First-principles data

1. Y2Cu(SO4)2(TeO3)2 in #2: r2SCAN and HSE06 vibrational frequency with the highest IR intensity 1188 cm⁻¹, integrated intensity of the strongest infrared absorption band 2336 km/mol, total intensity of the IR-active modes 14964 km/mol, highest polar LO phonon frequency 1252 cm⁻¹
2. tetragonal PbTiO3: r²SCAN a-axis CTE at room temperature 8.9 ppm/K, axial thermal expansivity (1/b)(db/dT) at room temperature 8.9 ppm/K, lattice thermal expansion coefficient (1/c)(dc/dT) at room temperature 1.4 ppm/K; vs measured: linear thermal expansion coefficient -3.5 10⁻⁶/K (298 K), linear thermal expansion coefficient -54.2 10⁻⁶/K (tetragonal perovskite, along c)
3. Hf6Ni16Si7 in #225: r²SCAN average on-site IFC (Hf) 185 N/m, average on-site IFC (Ni) 165 N/m, average on-site IFC (Si) 195 N/m
4. YNiIn2 in Cmcm: r²SCAN √⟨u²⟩ per Cartesian component for Y at 298 K 0.088 angstrom, √⟨u²⟩ per Cartesian component for Ni at 298 K 0.090 angstrom, √⟨u²⟩ per Cartesian component for In at 298 K 0.085 angstrom
5. Ba4Bi2O in #107: r2SCAN and r2SCAN+rVV10 largest component of the Pockels tensor 4.88 pm/V, maximum electro-optic figure of merit n³r 119 pm/V, maximum electro-optic figure of merit n³r/ε (ε along the field) 6.45 pm/V
6. Ag2GeS3 in #9, n-type carriers: HSE06 + spin-orbit coupling Seebeck coefficient at 900 K and a carrier concentration of 1e+18 cm⁻³ -437 uV/K, Seebeck coefficient at 900 K and a carrier concentration of 1e+19 cm⁻³ -246 uV/K, Seebeck coefficient at 900 K and a carrier concentration of 1e+20 cm⁻³ -97 uV/K
7. HgZn3S4 in Pmn21, electrons: r2SCAN + spin-orbit coupling Seebeck coefficient at 900 K and a carrier concentration of 1e+18 cm⁻³ -422 uV/K, Seebeck coefficient at 900 K and a carrier concentration of 1e+19 cm⁻³ -231 uV/K, Seebeck coefficient at 900 K and a carrier concentration of 1e+20 cm⁻³ -85 uV/K
8. α-Li3N, p-type carriers: r2SCAN + spin-orbit coupling maximum PF/τ at room temperature 14 ×10¹⁰ W/(m K² s), maximum PF/τ at 600 K 42 ×10¹⁰ W/(m K² s), maximum PF/τ at 900 K 69 ×10¹⁰ W/(m K² s)
9. La3WO6(BO3) in #173: r²SCAN largest component of the Pockels tensor 3.04 pm/V, maximum electro-optic figure of merit n³r 26.8 pm/V, maximum electro-optic figure of merit n³r/ε (ε along the field) 1.11 pm/V
10. SrGeV2O8 in C2/c: r²SCAN Raman shift of the strongest line 944 cm⁻¹, integrated intensity of the strongest Raman line as a percentage of the total 27, scattering efficiency of the strongest Raman line 220 ×10⁻⁹ per cm per sr, Raman scattering efficiency integrated over the whole spectrum 800 ×10⁻⁹ per cm per sr, orientationally averaged clamped-ion permittivity 3.61
11. In2Ti2O7 in #12: r²SCAN highest polar LO phonon frequency 979 cm⁻¹
12. RbCuO2 in #63, T/K = 600: r²SCAN median heat-carrier speed in the least thermally conductive direction 1.3 km s⁻¹, median lifetime of phonons carrying heat along the worst-conducting direction 6.2 ps
13. PdTeI in #131: r²SCAN temperature coefficient of resistivity at room temperature 0.34 % per K, 77 K resistivity 16 uOhm cm, 300 K resistivity of a 8 nm line along the most conductive of the three axes 28 uOhm cm, current-weighted carrier mean free path ℓ (300 K) 5.4 nm, Drude relaxation time at room temperature 4.6 fs, electron thermal conductivity k_e at room temperature (WF law) 11 W/m·K
14. Nd2HfS5 in #62, T/K = 600: r²SCAN κ_lat 1.6 W/m·K, isotope-pure lattice thermal conductivity (LTC) 1.6 W/m·K, lattice thermal conductivity at a crystallite size of 100 nm 1.3 W/m·K, thermal diffusivity α (lattice only) 0.84 mm²/s, constant-volume heat capacity 1.89 MJ/(m³ K), heat-capacity-weighted anharmonic phonon linewidth as a percentage of frequency 4.0
15. BaMoSbO6 in P312, at 300 K: r2SCAN+U median v_g of heat-carrying phonons along the κ_max direction 2.0 km s⁻¹, median lifetime of heat-carrying phonons along the direction of highest thermal conductivity 5.9 ps
16. YbCuAs2 in P4/nmm: r²SCAN DOS at E_F with SOC 1.12 per eV per atom